DFT results

Ba₃Bi₃La in R3c by HSE06 -> calculated VBM–CBM gap 0.96 eV
Al₂BeGeN₄ in I4̄2m by r2SCAN -> calculated VBM–CBM gap 3.87 eV
Rb₃S₄ScSe₂Y₂ in P3̄m1 by HSE06 -> calculated VBM–CBM gap 2.48 eV
AlBCMgO₆ in R3 by HSE06 -> calculated VBM–CBM gap 6.38 eV
CaO₄Ta₂ in Pbcm by HSE06 -> calculated VBM–CBM gap 2.22 eV
CuLa₂SbSe₅ in Pnma by r2SCAN+rVV10 -> calculated VBM–CBM gap 0.83 eV
Co₃IrO₆ in R3 by HSE06 -> calculated VBM–CBM gap 2.03 eV
CuIr₄Li₃Si₄Ti₄ in P4̄3m by r2SCAN -> calculated VBM–CBM gap 0.70 eV